DFT results

When a surface Ni atom (bonded to 5 Si, and to Cl of the adsorbate; level with the adsorbate-free surface's top heavy atom) beside reacted SnCl4 (split into Cl2Sn (on Ni and Si) and 2 × Cl (on Si)) on clean NiSi(010) surface (indexed in Pnma with b as the shortest axis) (0.89 nm⁻² coverage) is calculated with r2SCAN ΔSCF on r2SCAN+rVV10 geometries (remark: its lab check passed, but had no case like this; the thin slab distorts; the surface is metastable, as it has a lower form; its calibration, in a metal, may not carry over; other products may be lower), the binding energy E$_{b}$ of the nickel 2p3/2 level with respect to the Fermi energy after calibration to one experimental line is 852.53 eV.

We ran PBEsol ΔSCF on r2SCAN+rVV10 geometries on a surface Ni atom (bonded to 6 Al and 4 Ni, and to O of the adsorbate; 0.2 Å below the adsorbate-free surface's top heavy atom) beside reacted CO2 (split into O (on Al and Ni) and CO (on Ni)) on bare NiAl(110) (coverage 1.08 per nm²) (remark: its lab check passed, but had no case like this; other products may be lower) and found that its binding energy E$_{b}$ of the nickel 2p3/2 level with respect to the Fermi energy after calibration to one experimental line is 852.48 eV and its Ni 2p3/2 relative binding energy (substrate line set to zero) is -0.39 eV.